Computed values

With DFT-PBEsol, we obtain for neutral Pt on the Zr site (Pt_Zr) (15-fold site) in PtRh₂Zr₅ (Fmmm, No. 69) (vs. pure elements, 32 atoms/cell) a ΔEf of -0.91 eV. Calculations on a neutral Se vacancy (V_Se) (next to 3 Hg and 1 Zn) in Hg₂Se₃Zn (P3m1, No. 156) (vs. pure elements, 24 atoms/cell) with DFT-PBEsol yield a ΔEf of 1.91 eV. Calculations on a neutral Se vacancy (V_Se) (site 5 of 5) in Cs₂PSe₅ (P1̄, No. 2) (vs. pure elements, 32 atoms/cell) with AM05 (remark: doubtful: it includes the strain energy of another functional's geometry) yield a ΔEf of 0.29 eV. Calculations on neutral Sn on the Ni site (Sn_Ni) (site 1 of 3) in Ni₄Sb₃SnSr₂ (P4̄m2, No. 115) (vs. pure elements, 30 atoms/cell) with hybrid DFT (HSE06) (remark: doubtful: it includes the strain energy of another functional's geometry) yield a ΔEf of 1.25 eV. With DFT-PBEsol, we obtain for the neutral O interstitial (Oᵢ) in CdCs₂F₆K (C2/m, No. 12) (vs. pure elements, 30 atoms/cell) a ΔEf of 1.86 eV. With DFT (LDA), we obtain for neutral Ge on the Mg site (Ge_Mg) in GeMgO₆Y₂ (R3̄, No. 148) (vs. pure elements, 40 atoms/cell) (remark: doubtful: it includes the strain energy of another functional's geometry) a ΔEf of 5.01 eV. With rev-vdW-DF2, we obtain for a neutral Ga vacancy (V_Ga) (site 2 of 4) in Ga₄N₃P (R3m, No. 160) (vs. pure elements, 32 atoms/cell) (remark: doubtful: it includes the strain energy of another functional's geometry) a ΔEf of 4.52 eV. With DFT (r2SCAN), we obtain for a neutral Al vacancy (V_Al) (site 1 of 7) in ordered In₀.₁₂₅Al₀.₈₇₅P₀.₂₅As₀.₇₅ (R3m, No. 160) (vs. pure elements, 48 atoms/cell) a ΔEf of 4.69 eV. Calculations on a neutral Te vacancy (V_Te) (site 1 of 4) in ordered SnS₀.₇₅Se₀.₂₅Te (P3m1, No. 156) (vs. pure elements, 36 atoms/cell) with DFT (LDA) (remark: doubtful: it includes the strain energy of another functional's geometry) yield a ΔEf of 0.22 eV. With rev-vdW-DF2, we obtain for a neutral Y vacancy (V_Y) (site 1 of 2) in BrH₂I₃Y₂ (P3m1, No. 156) (vs. pure elements, 32 atoms/cell) a ΔEf of 8.61 eV. With DFT (r2SCAN), we obtain for a neutral Al vacancy (site 2 of 3) in IrRh4Al5 (P4/mmm) (40-atom cell, from the pure elements) a ΔEf of 2.42 eV. Calculations on neutral Ta on the Rh site (Ta_Rh) in Rh₂Ta₃V₃ (R32, No. 155) (vs. pure elements, 32 atoms/cell) with DFT-PBEsol yield a ΔEf of 1.64 eV. Calculations on a neutral Pd vacancy (V_Pd) (site 4 of 5) in BiPd₁₄Zr (P4/mmm, No. 123) (vs. pure elements, 32 atoms/cell) with MACE-MPA-0 (machine-learned potential) yield a ΔEf of 0.95 eV. With MACE-MPA-0 (machine-learned potential), we obtain for a neutral Sc vacancy (V_Sc) in spinel MgSc₂Se₄ (Fd3̄m, No. 227) (vs. pure elements, 28 atoms/cell) (remark: doubtful: the cell, or its vacuum, may be too small for this result) a ΔEf of 5.96 eV. With SOGGA, we obtain for a neutral Ni vacancy (V_Ni) in BaCu₂Ni (R3m, No. 160) (vs. pure elements, 32 atoms/cell) (remark: doubtful: it includes the strain energy of another functional's geometry) a ΔEf of 0.74 eV. Calculations on neutral Fe on the Si site (Fe_Si) in Fe₃Si (P4/mmm, No. 123) (supercell of 32 atoms, under iron-rich conditions) with DFT (LDA) yield a ΔEf of 0.11 eV.